* hydroxyl-terminated hexagonal La<sub>2</sub>O<sub>3</sub>(0001) with a surface OH density of 10.0 nm⁻², reaction O-H* + Hf(NEtMe)4 → O-Hf(NEtMe)3* + HNEtMe (first ligand exchange), surface cell area 1.20 nm²: HSE06-D3(BJ)//r2SCAN+rVV10 (remark: r2SCAN+rVV10 missed its lab check on barriers; crowded by its periodic images) activation barrier (from the adsorbed state) 0.27 eV, transition-state energy (relative to the separated reactants) -1.93 eV, reverse barrier (from the adsorbed products) 1.18 eV
* amorphous SiO<sub>2</sub> with a surface OH density of 4.1 nm⁻², etch step (*O)SiCl3 + HCl(g) + H2O(g) → *OH + H2O(g) + SiCl4(g) (HCl breaking the last Si-O back bond, with H2O as the proton's relay; once the site has reacted with 2 HCl), site: Si, initial bonds: O 1.61 Å, Cl 2.01 Å, Cl 2.03 Å, Cl 2.04 Å, bond broken: 1.61 Å, cell area: 1.45 nm²: r2SCAN+rVV10 (remark: this method missed its lab check on barriers; a proton is already shared or passed in the adsorbed state; one patch of a glass that a learned potential made; one site of one small amorphous model; the surface is metastable, as it has a lower form) activation barrier (from the adsorbed state) 1.29 eV, overall barrier (largest rise from any state to a later one, desorption included) 1.44 eV
* bare (110) face of tungsten, reaction imidazole → C3H3N2* + H* (by C-H scission), 1.13 nm² surface unit cell: RPBE//r2SCAN+rVV10 (remark: r2SCAN+rVV10 missed its lab check on barriers; a lower path may exist) activation barrier (from the adsorbed state) 1.06 eV, transition-state energy (relative to the separated reactants) 0.02 eV
* otherwise H-covered 4H-SiC(0001), reaction BH3(g) → BH2* + H* (dissociative adsorption) at two neighbouring top atoms (bare Si and bare Si), 0.98 nm² cell: r2SCAN+rVV10 (remark: this method missed its lab check on barriers; a spin crossing wasn't calculated; no saddle was found) activation barrier (from the start of the path) 0.00 eV
* amorphous Si<sub>44</sub>N<sub>62</sub>H<sub>26</sub> (a model of SiN:H at 20 at.% H concentration), reaction Si-H + NH3 → Si-NH2 + H2 of one molecule with one Si-H bond, at one typical bond of length 1.48 Å, where the Si under attack is bound to H at 1.48 Å and three N at 1.73, 1.74 and 1.81 Å, and the departing H to 1 Si: rev-vdW-DF2 on r2SCAN+rVV10 geometries (remark: barely checked against measurements; the glass is a bond-switching model; probably about 0.2 eV too low, to judge by coupled cluster on molecules) activation barrier (from the molecule's lowest state beside the bond) 1.86 eV
* bare TiN(100) slab, reaction [C2H6N]* + Mo(C6H6)2 → [C2H6N]Mo(C6H6)* + C6H6 at a full inhibitor layer of bis(dimethylamino)dimethylsilane (bound by SiMe2(NMe2)2 → SiC4H12N* + C2H6N*; 1.1 per nm²), 1.78 nm² surface unit cell: rev-vdW-DF2//r2SCAN+rVV10 (remark: not checked against measurements; from a constrained structure, not a true saddle; its electronic state is in doubt; the true top may be higher) activation barrier (from the adsorbed state) 2.11 eV
* Si(100)-(2×1):Cl with one Cl on each dimer atom, etch step (*Si)2(*SiCl)SiCl + HCl(g) → (*Si)(*SiCl)SiCl2 + *SiH (HCl breaking the Si-Si back bond), surface unit cell of 1.18 nm²: r2SCAN+rVV10 (remark: this method missed its lab check on barriers) activation barrier (from the adsorbed state) 1.65 eV, transition-state energy (relative to the separated reactants) 1.49 eV, reverse barrier 1.36 eV, overall barrier (largest rise from any state to a later one) 1.65 eV
* In<sub>0.5</sub>Ga<sub>0.5</sub>P(110) clean surface, reaction PH3(g) → PH2* + H* (dissociative adsorption; PH2 goes to the Ga atom and H to the P atom) at two bonded surface atoms (bare Ga and bare P), surface cell area 1.36 nm²: ωB97M-V//r2SCAN+rVV10 (remark: r2SCAN+rVV10 missed its lab check on barriers; one random arrangement of the alloy) activation barrier (from the adsorbed state) 1.52 eV, transition-state energy (relative to the separated reactants) 0.77 eV, reverse barrier 1.55 eV
* bare TiSi<sub>2</sub>(001) in the C54 phase, reaction H2 → H* + H*, 1.57 nm² surface unit cell: r2SCAN+rVV10 (remark: this method missed its lab check on barriers; the slab has a lower form) activation barrier (from the adsorbed state) 0.38 eV, transition-state energy (relative to the separated reactants) -0.05 eV
* hydroxylated α-Al<sub>2</sub>O<sub>3</sub>(0001) with 15.3 bridging OH/nm², reaction O-H* + Ru(EtCp)(dmpd) → O-Ru(EtCp)* + Hdmpd (first ligand exchange; dmpd = 2,4-dimethylpentadienyl), surface cell area 1.37 nm²: ωB97M-V//r2SCAN+rVV10 (remark: r2SCAN+rVV10 missed its lab check on barriers; a higher saddle may lie on the way; a lower path may exist; the saddle covers only part of the step) activation barrier (from the adsorbed state) 3.15 eV, transition-state energy (relative to the separated reactants) 2.01 eV, reverse barrier (from the adsorbed products) 0.84 eV
* hydroxylated HfO<sub>2</sub> (monoclinic) (-111), 2.3 terminal + 2.3 bridging OH/nm^2, reaction O-HfI3* + H2O → O-HfI2(OH)* + HI (co-reactant's ligand exchange; following O-H* + HfI4 → O-HfI3* + HI; the grafted Hf is bonded to two O and one OH of the surface), surface cell area 1.31 nm²: rev-vdW-DF2//r2SCAN+rVV10 (remark: r2SCAN+rVV10 missed its lab check on barriers; the barrier may be largely the molecule's release from another site) activation barrier (from the adsorbed state) 1.30 eV, transition-state energy (relative to the separated reactants) -0.26 eV, reverse barrier (from an intermediate) 0.27 eV, overall barrier (largest rise from any state to a later one, desorption included) 1.69 eV
* clean (-111)-oriented slab of monoclinic ZrO<sub>2</sub>, etch step *ZrCl + *O + HCl(g) → *ZrCl-Cl + *O-H (HCl splitting its H-Cl bond; once the site has reacted with 1 HCl), surface unit cell of 1.33 nm²: ωB97M-V//r2SCAN+rVV10 (remark: not checked against measurements; a barrierless path may exist; a higher saddle may lie on the way; no saddle was found) activation barrier (from the start of the path) 0.25 eV
* GaN(0001), with three F for every four top Ga atoms, etch step *GaF + HF(g) → *GaF-F + H (on 1 N) (HF splitting its H-F bond), initial d(N–Ga) = 1.95, 1.95, 1.95, 1.97 Å at one N site, 1.05 nm² supercell: RPBE//r2SCAN+rVV10 (remark: not checked against measurements; a higher saddle may lie on the way; a lower path may exist; the polar slab has an unscreened field; the saddle covers only a later part of the step) activation barrier (from the adsorbed state) 1.40 eV, transition-state energy (relative to the separated reactants) 0.96 eV
* hydroxylated bixbyite In2O3(111), with 3.4 bridging OH per nm², reaction O-H* + Hf(NEtMe)4 → O-Hf(NEtMe)3* + HNEtMe (first ligand exchange), 1.78 nm² cell: HSE06-D3(BJ)//r2SCAN+rVV10 (remark: r2SCAN+rVV10 missed its lab check on barriers; a barrierless path may exist) activation barrier (from the adsorbed state) 0.16 eV, transition-state energy (relative to the separated reactants) -1.97 eV, reverse barrier (from the adsorbed products) 0.23 eV, overall barrier (largest rise from any state to a later one, desorption included) 1.15 eV
* clean β2(2×4)-reconstructed GaAs(001), reaction Zn(CH3)2(g) → ZnCH3* + CH3* (dissociative adsorption) at the two atoms of one dimer (bare As and bare As), top-layer dimer, 2.55 nm² cell: rev-vdW-DF2//r2SCAN+rVV10 (remark: r2SCAN+rVV10 missed its lab check on barriers; a lower path may exist) activation barrier (from the adsorbed state) 1.51 eV, transition-state energy (relative to the separated reactants) 1.16 eV, reverse barrier 1.66 eV, overall barrier (largest rise from any state to a later one) 1.51 eV
* otherwise H-terminated Si(110), reaction SiH2Cl2(g) → SiHCl2* + H* (dissociative adsorption; SiHCl2 goes to the Ge atom and H to the Si atom) at two bonded surface atoms (bare Si and bare Ge), surface cell area 1.25 nm²: rev-vdW-DF2//r2SCAN+rVV10 (remark: r2SCAN+rVV10 missed its lab check on barriers) activation barrier (from the adsorbed state) 0.45 eV, transition-state energy (relative to the separated reactants) 0.07 eV, reverse barrier 1.96 eV, overall barrier (largest rise from any state to a later one) 0.45 eV